hexagonal Mg<sub>3</sub>BN<sub>3</sub>, Pt replacing Mg (3-fold site), 1 out of 24 / r2SCAN+rVV10 / substitutional energy: 4.27 eV
Mg<sub>3</sub>In in P6<sub>3</sub>/mmc, #194, Pb replacing In, 1 out of 12 / r²SCAN (remark: doubtful) / substitutional energy: 0.15 eV
Li<sub>2</sub>SnGeS<sub>4</sub> in Cm, #8, Ga replacing Sn, 1 out of 4 / SevenNet-l3i5 (machine-learned potential) / substitutional energy: 0.37 eV
Ta<sub>3</sub>WO<sub>6</sub> in R3, #146, Mo replacing Ta (site 3 of 3), 1 out of 12 / mBEEF (remark: doubtful: it includes the strain energy of another functional's geometry) / substitutional energy: -0.38 eV
BaLaAl<sub>2</sub>O<sub>6</sub> in Fm-3m, #225, K replacing La, 1 out of 4 / TM (remark: doubtful: it includes the strain energy of another functional's geometry) / substitutional energy: 7.91 eV
Ge3Si in P3m1, P substituting for Si (site 1 of 4), 1 in 12 / GGA-PBEsol / substitutional energy: 0.33 eV
Ti<sub>2</sub>Pt<sub>2</sub>Pd in P4/mbm, #127, Ir replacing Pt, 1 out of 12 / r²SCAN / substitutional energy: 0.17 eV
Ca4IrO6 in R-3c, Bi substituting for Ir, 1 in 4 / PET-OMat-S+D3(BJ) (machine-learned potential) / substitutional energy: 0.34 eV
LaAlWO<sub>6</sub> in P312, #149, Ce replacing La, 1 out of 6 / TM / substitutional energy: 0.42 eV
Sr<sub>2</sub>AuGa<sub>4</sub>Ge<sub>3</sub> in P-4m2, #115, Hg replacing Au, 1 out of 4 / r2SCAN+SOC (remark: doubtful: it includes the strain energy of another functional's geometry) / substitutional energy: 0.57 eV
La<sub>5</sub>Ru<sub>2</sub>Ga in Fmmm, #69, Ca replacing La (site 1 of 3), 1 out of 20 / rev-vdW-DF2 (remark: doubtful: it includes the strain energy of another functional's geometry) / substitutional energy: 0.15 eV
Ba<sub>3</sub>InSe<sub>4</sub>Br in Fmmm, #69, I replacing Br, 1 out of 4 / GGA-PBEsol / substitutional energy: 0.72 eV
InGaN<sub>2</sub> in Cm, #8, As replacing N (site 8 of 8), 1 out of 16 / TM (remark: doubtful: it includes the strain energy of another functional's geometry) / substitutional energy: 1.70 eV
Sr<sub>3</sub>MoO<sub>6</sub> in R-3, #148, La replacing Sr, 1 out of 12 / mBEEF (remark: doubtful: it includes the strain energy of another functional's geometry) / substitutional energy: -1.20 eV
GeSi<sub>4</sub> in I4<sub>1</sub>/a, #88, P replacing Ge, 1 out of 8 / optB88-vdW (remark: doubtful: it includes the strain energy of another functional's geometry) / substitutional energy: 0.38 eV
CdSnO<sub>3</sub> in Pnma, #62, Ge replacing Sn, 1 out of 8 / GGA-PBEsol / substitutional energy: 0.37 eV
WSTe in P1, #1, Sb replacing Te (site 1 of 4), 1 out of 8 / r2SCAN+rVV10 / substitutional energy: 1.09 eV
Au4Zn3In in Pmma, Pb substituting for In, 1 in 4 / GGA-PBEsol (remark: doubtful) / substitutional energy: 0.88 eV
MgNiP in P6<sub>3</sub>/mmc, #194, Te replacing P, 1 out of 8 / GGA-PBEsol / substitutional energy: 1.15 eV
AlF<sub>3</sub> in Pm-3m, #221, Ge replacing Al, 1 out of 16 / GGA-PBEsol / substitutional energy: 7.07 eV
Gd3InO6 in R-3, Sn substituting for In (site 2 of 2), 1 in 4 / MACE-MPA-0 (machine-learned potential) / substitutional energy: 0.49 eV
HfNb<sub>3</sub>O<sub>6</sub> in R-3, #148, Br replacing O (3-fold site), 1 out of 24 / GGA-PBEsol / substitutional energy: 4.76 eV
Ga<sub>4</sub>AlPSb<sub>4</sub> in R3m, #160, Si replacing Ga (site 3 of 4), 1 out of 12 / HSE / substitutional energy: 1.56 eV
LaCu<sub>3</sub>O<sub>4</sub> in Pm-3n, #223, Zn replacing Cu, 1 out of 12 / GGA-PBEsol / substitutional energy: -0.87 eV
cubic La<sub>2</sub>O<sub>3</sub>, Na replacing La (site 1 of 2), 1 out of 16 / r²SCAN (remark: doubtful: it includes the strain energy of another functional's geometry) / substitutional energy: 9.30 eV
VGa<sub>2</sub>Al<sub>8</sub> in P-1, #2, Tl replacing Ga, 1 out of 6 / r²SCAN / substitutional energy: 1.40 eV
Ca<sub>3</sub>InO in Pm-3m, #221, Cd replacing Ca, 1 out of 21 / r²SCAN / substitutional energy: 1.16 eV
TlIn<sub>4</sub>I<sub>5</sub> in C2/m, #12, Pb replacing In (site 2 of 2), 1 out of 12 / DFT-LDA (remark: doubtful: it includes the strain energy of another functional's geometry) / substitutional energy: 0.71 eV
Zr<sub>2</sub>TiGeO<sub>8</sub> in P2, #3, Al replacing Ge, 1 out of 4 / WC (remark: doubtful: it includes the strain energy of another functional's geometry) / substitutional energy: -1.75 eV
Co<sub>2</sub>ZrSi<sub>2</sub> in I4/mmm, #139, W replacing Zr, 1 out of 5 / GGA-PBEsol / substitutional energy: 3.24 eV
InGaSb<sub>2</sub> in C222, #21, Hg replacing In, 1 out of 8 / r²SCAN / substitutional energy: 0.23 eV
AgCd2AlTe4 in I-42m, Bi substituting for Te, 1 in 16 / PET-OMat-S (machine-learned potential) / substitutional energy: 1.59 eV